Computed values

CI3F3Ge in C2/m, No. 12 by r²SCAN+D3(BJ) -> calculated min. direct gap 2.455 eV
Mg2Co3Ga in R-3m by SevenNet-l3i5 (machine-learned potential) -> lowest ω_opt(Γ) (< 0 if imaginary) 99.49 cm-1
PdO2F5 in P1, No. 1, at p = 1.5 GPa by rMS-RPBEl -> electronic DOS in a window of about ±0.2 eV centered on the Fermi energy 0.679 states/eV per atom
In5P2Bi2Sb in C2 by r²SCAN -> V/N 32.1 A^3/atom